Simulation summary

Task: estimate the PBEsol result for MgCd2ZnTe4 (Cm).
Answer: reciprocal of the direction-averaged inverse hole effective mass 0.267 m_0, isotropic shear modulus μ (Hill approximation) 14.31 GPa, VRH-averaged elastic modulus E 38.52 GPa, Γ-point frequency of the computational cell's topmost phonon branch 266.1 1/cm, energy of mixing ΔE_mix (reference states: Cd3ZnTe4 and Mg3ZnTe4, both in space group Cm) 0.737 meV per atom and Poisson's ratio (Voigt–Reuss–Hill average) 0.345

Q: What does PBEsol give for GaAl3P2Sb2 (Cm) (remark: doubtful)?
A: The reciprocal of the direction-averaged inverse hole effective mass is 0.201 m_0.

Task: estimate the r2SCAN result for ZnCd5B2P2O14 (P1) (remark: doubtful).
Answer: reciprocal of the direction-averaged inverse hole effective mass 3.294 m_0

Q: What does HSE06 give for MgCdZn2O4 (I-4m2) (remark: doubtful)?
A: The reciprocal of the direction-averaged inverse hole effective mass is 0.651 m_0.

Q: What does MS2 give for a 2D slab of α-SnSe (Pnma) (1-layer)?
A: The reciprocal of the direction-averaged inverse hole effective mass is 0.190 m_0.

Q: What does r2SCAN give for LiBa2Sr2Bi3O12 (Fmmm)?
A: The reciprocal of the direction-averaged inverse hole effective mass is 1.211 m_0.

Task: estimate the r2SCAN result for Sb2Si3S9 (P63/m).
Answer: reciprocal of the direction-averaged inverse hole effective mass 1.935 m_0

Q: What does r2SCAN+D3(BJ)-ATM give for SrCuInS3 (P21/m) (remark: doubtful)?
A: The reciprocal of the direction-averaged inverse hole effective mass is 1.228 m_0.

Q: What does LDA give for Sb4S3Se3 (Pmc21)?
A: The reciprocal of the direction-averaged inverse hole effective mass is 0.743 m_0.

Task: estimate the r2SCAN result for KRbCl4F2 (P4/mmm) (remark: doubtful).
Answer: reciprocal of the direction-averaged inverse hole effective mass 2.278 m_0

Q: What does mBJ give for KNa3Nb4O12 (Im-3m) (remark: doubtful)?
A: The reciprocal of the direction-averaged inverse hole effective mass is 1.833 m_0.

Task: estimate the r2SCAN result for Ba2PdPH (P21/m).
Answer: reciprocal of the direction-averaged inverse hole effective mass 0.374 m_0